Calculations on Zr4C5 [I4/m] with HSE06 yield a theoretical band-gap energy of 0.00 eV. With HSE12, we obtain for WSe3 [Pbcm] a theoretical band-gap energy of 0.69 eV. Calculations on BiPTe2S [P2/m] with rVV10 yield a theoretical band-gap energy of 0.00 eV. With GW (G0W0 from HSE06), we obtain for AgCoS2 [C2/m] a theoretical band-gap energy of 1.68 eV.